First-principles data

| Crystal | Symmetry | Case | Method | Remark | Result |
|---|---|---|---|---|---|
| SnCuAu₄Mg₂ (10-10) surface | R-3m | film 6.6 angstroms in thickness | vdW-DF2 | doubtful | average DOS within approximately ±0.2 eV of the Fermi level 0.378 states/eV per atom |
| InFe₇C₂ | Fm-3m | - | HSE | - | magnetic moment 1.99 μB per atom |
| Hg₂SiS₄ | I-4 | - | HSE | - | computed widest band gap in the vicinity of the Fermi level 2.188 eV; computed E_gap (HOMO-LUMO) 2.188 eV |
| AlCuSe₂ | R3m | - | r²SCAN | - | average DOS within approximately ±0.4 eV of the Fermi level 0.084 states/eV per atom |
| AlNiMoTa | F-43m | - | r²SCAN | doubtful: the average over energy may be far from the value at the Fermi level itself, and can even change the other way | average DOS within approximately ±0.4 eV of the Fermi level 0.566 states/eV per atom |
| Ba2V3O9 | P21 | Ti substituting for V (site 3 of 3), 1 in 6 | GGA-PBEsol | - | computed E_gap (HOMO-LUMO) 0.411 eV |
| ScYO₃ (10-11) surface | R-3 | film 13.6 angstroms in thickness | GGA-PBEsol | - | ionization energy 4.74 eV |
| ScAu8Ga2 | C2/m | (001) surface, 13.0 Å film | HSE | - | average DOS within approximately ±0.2 eV of the Fermi level 0.271 states/eV per atom |